Calculated properties

r2SCAN predicts that monoclinic Rh₂Bi₅O₁₂ (C2/m, monoclinic) has a volume per atom of 14.1 Å³/atom.

r2SCAN gives a rhombohedral CaSr₃Si₈(0001) slab (R32, rhombohedral) an E_vac − E_F of 3.86 eV.

r2SCAN gives orthorhombic PdNb₃ (Cmmm, orthorhombic) an enthalpy of formation of -0.17 eV per atom.

r2SCAN gives a tetragonal CuHo₅S₄(310) slab (I4/m, tetragonal) an E_surf of 0.84 J/m².

r²SCAN, from the elastic constants gives AgTa2Te4 (Pm) a polycrystalline P-wave velocity V_P of 3.15 km/s, a v_t (polycrystal) of 1.69 km/s and a Debye temperature θ_D calculated from elastic constants of 184 K.

As measured, FeMoO4 (phase not stated) has a formation enthalpy of -1075 kJ/mol, or -1.8569 eV/atom (298 K). r2SCAN gives triclinic FeMoO₄ (iron(II) molybdate) (P1̄, triclinic) an enthalpy of formation of -1.89 eV per atom.

In experiments on Bi2Te3 (R-3m), the thermal conductivity is 3 W/(m K) (trigonal, polycrystal, 298 K). Boltzmann equation in r²SCAN+rVV10 predicts that rhombohedral bismuth telluride (R3̄m, rhombohedral) has a wave-like tunneling fraction of the lattice thermal conductivity at room temperature from the Boltzmann transport equation with r2SCAN of 5.14 %, a max-to-min anisotropy ratio of the phonon thermal conductivity at room temperature from r²SCAN BTE calculations of 2.99, a worst-direction phonon thermal conductivity k_ph at room temperature (Boltzmann transport, r2SCAN) of 0.74 W/(m K), a mean phonon Γ/ω at room temperature (r2SCAN BTE) of 2.11 % and an average κ_L at room temperature (BTE, r2SCAN) of 1.72 W/(m K).

Boltzmann equation in r²SCAN gives tetragonal ZnSrBr₄ (I4₁/a, tetragonal) a proportion of the phonon thermal conductivity due to interband tunnelling at room temperature in r2SCAN of 22.3 %, a max-to-min anisotropy ratio of the phonon thermal conductivity at room temperature from r²SCAN BTE calculations of 1.53, a worst-direction phonon thermal conductivity k_ph at room temperature (Boltzmann transport, r2SCAN) of 0.60 W/(m K), a r2SCAN average phonon linewidth-to-frequency ratio at room temperature of 3.9 % and an average κ_L at room temperature (BTE, r2SCAN) of 0.81 W/(m K).

HSE06 gives monoclinic W₃As₂O₁₂ (P2₁/c, monoclinic) a high-frequency relative permittivity of 3.51, a min ω_opt(Γ) of 32 1/cm and a highest zone-centre vibrational frequency including the LO shift of 1056 1/cm.

HSE06 gives Ca4Al2Si2O11 (C2/c) a calculated band gap of 6.18 eV.

r²SCAN+rVV10 gives Sr3GeO (Pnma) an electron effective mass for density of states calculations of 0.29 mₑ, a valence-band DOS effective mass of 0.46 mₑ, a minimum interband spacing to the next-higher band over near-edge electron states of 0.00 eV, a lightest principal electron mass of 0.14 mₑ, a heaviest principal electron mass of 0.45 mₑ and an abs(E_c↑ − E_c↓) of 0.00 eV.

r²SCAN+rVV10 predicts that orthorhombic InSbTe (Pnma, orthorhombic) has a volume per atom of 33.4 Å³/atom.